DFT results

SevenNet-l3i5 (machine-learned potential) gives tetragonal ScAlSb2 in P4/mmm, no. 123 a G_Hill of 16.39 GPa, a modulus of elasticity (Hill average) of 44.61 GPa, an elastic constant C11 of 81.92 GPa, an elastic constant C12 of 57.05 GPa, an elastic constant C13 of 23.96 GPa and an elastic constant C33 of 107.4 GPa.

MACE-MPA-0 (machine-learned potential) predicts that NaTaO3 in R3c has a G_Hill of 72.29 GPa, a modulus of elasticity (Hill average) of 182.0 GPa, an elastic constant C11 of 245.6 GPa, an elastic constant C12 of 65.54 GPa, an elastic constant C13 of 76.14 GPa and an elastic constant C33 of 207.3 GPa.